Calculated properties

With r²SCAN, we obtain for the (001) surface of Be6B2S (Immm) a surface energy σ of 1.13 J m-2. Calculations on orthorhombic perovskite LaInO<sub>3</sub>(121) surface with r²SCAN yield a valence band maximum below the vacuum level of 6.01 eV. With r²SCAN, we obtain for Hg1 K1(010) surface (P-1) a surface energy σ of 0.20 J m-2. Calculations on La3GaO6 (Cmc21) with r²SCAN yield a net magnetic moment μ of 0.00 μB/atom. Calculations on Ga2 Hf1 Mo1 Ta8(021) surface (Cccm) with r²SCAN yield a surface energy σ of 2.42 J m-2. Calculations on Cu1 Li2 Sb1 (P6<sub>3</sub>/mmc) with r²SCAN yield a theoretical density of 4.58 g/cm3, a formation energy with respect to competing phases of 27 meV/atom, an atomization energy per atom of 2.88 eV/atom and a DOS at E<sub>F</sub> of 0.08 per eV per atom. With r2SCAN+rVV10, we obtain for As1 Au1 Te1 (C2/c) a net magnetic moment μ of 0.00 μB/atom. Calculations on Al4 Ga1 Nb1 (P6<sub>3</sub>22) (spin-orbit: if heavy) with r2SCAN with the coupling to phonons yield a Sommerfeld coefficient γ (r2SCAN, SOC-corrected where applicable) of 30.36 mJ/(mol K²). With AMSET without the carriers' screening of phonons (r2SCAN's bands fitted to HSE06's, with spin-orbit coupling), we obtain for Rb4Zn6Ga4SnSb12 (I-43m) (temperature: 600, bands: hse06, carriers: holes, doping: 19) a S (AMSET, p = 10¹⁹ cm⁻³, T = 600 K) of 422 μV K⁻¹, a (S²σ)_max for hole doping (AMSET, T = 600 K) of 22.6 μW/(cm K²), a doping-optimised p-type AMSET power factor along the most favourable axis at 600 K of 22.6 μW/(cm K²), an AMSET peak σS² along the most favorable axis divided by σS² along the least favorable axis at equal p-type doping and 600 K of 1.0 and a dimensionless figure of merit at 600 K, optimized over hole concentration, for an assumed phonon thermal conductivity of 0.93. Calculations on Br1 O1 Th1(001) surface (P4/nmm) with r2SCAN+rVV10 yield an electron work function of 2.53 eV. Calculations on Fe6 H1 Ti6 (P4/mmm) with r²SCAN yield a maximum atomic magnetic moment μ<sub>max</sub> of 2.03 Bohr magnetons, a magnetization of 0.26 T and an absolute spin polarisation at the Fermi level of 1 %. With G0W0 from r2SCAN, with spin-orbit coupling where it matters, averaged at 300 K, over all directions, we obtain for Cs2 Pd3 Pt1 Se6 (R-3m) (start: r²SCAN, carriers: electrons) a ⟨m<sub>e</sub>*⟩ (G₀W₀) of 0.73 m_0. Calculations on Ca1 Lu1 O6 Pb1 Ta1 (P2<sub>1</sub>) with r²SCAN yield a formation energy of -3.03 eV/atom. With r2SCAN+rVV10, we obtain for pyrochlore Pr<sub>2</sub>Pt<sub>2</sub>O<sub>7</sub> (temperature: 300) a κ<sub>L</sub> along c at 300 K (r2SCAN-BTE) of 15.67 W/(m K). Calculations on Ag1 Cd4 P11(110) surface (F-43m) with r²SCAN yield a surface energy σ of 0.25 J m-2. Calculations on Mg6 Ni1 O9 Zn2 (P-3m1) with r²SCAN yield a compression modulus of 177 GPa.